## HgCd3Te4 in P-43m, Te vacancy, in the growth that favours it most
r2SCAN+rVV10 with HSE06 band edges results
remark: further charges may be stable
formation energy with the Fermi level at midgap: 1.86 eV

## V2O3(SeO4)2 in C2/c, Ti on V's site, in equilibrium with the phases into which the crystal would decompose
r2SCAN with HSE06 band edges results
remark: further charges may be stable
formation energy with the Fermi level at midgap: 1.34 eV